Simulation summary

Si(100)-(2×1) passivated with one F per dimer atom (two per dimer), etch step (*Ge)2SiF2 + HF(g) → (*Ge)SiF3 + *GeH (HF breaking the Si-Ge back bond; once the site has reacted with 1 F2; Ge in place of three of the site's Si neighbours), surface unit cell of 1.18 nm² by transition-state theory on rev-vdW-DF2//r²SCAN+rVV10 (remark: r2SCAN+rVV10 missed its lab check on barriers) → log10 of the reaction rate per free site (s⁻¹) from the gas at 1 Torr and 25 °C -12.0, log10 of the reaction rate per free site (s⁻¹) from the gas at 1 Torr and 250 °C -5.9, log10 of the reaction rate per free site (s⁻¹) from the gas at 1 Torr and 600 °C -2.5, log10 of the rate coefficient in s⁻¹ for crossing the activation barrier from the adsorbed state, 25 °C -6.2, log10 of the rate coefficient in s⁻¹ for crossing the activation barrier from the adsorbed state, 250 °C 1.5
silanol-terminated SiO₂(101) in the α-cristobalite structure, αOH = 4.9 OH/nm² (single silanols only), reaction O-Hf(C5H5)(NMe2)2* + H2S → O-Hf(C5H5)(NMe2)(SH)* + HNMe2 (co-reactant's ligand exchange; following O-H* + HfCp(NMe2)3 → O-Hf(C5H5)(NMe2)2* + HNMe2; the grafted Hf is bonded to one O of the surface), surface cell area 1.63 nm² by transition-state theory on RPBE//r²SCAN+rVV10 (remark: r2SCAN+rVV10 missed its lab check on barriers; a lower path may exist) → log10 of the reaction rate per free site in s⁻¹ from the gas at 1 Torr and 100 °C -7.7, log10 of the reaction rate per free site in s⁻¹ from the gas at 1 Torr and 200 °C -5.5, log10 of the reaction rate per free site in s⁻¹ from the gas at 1 Torr and 300 °C -4.0, log10 of the reaction rate per free site in s⁻¹ from the gas at 1 Torr and 400 °C -2.9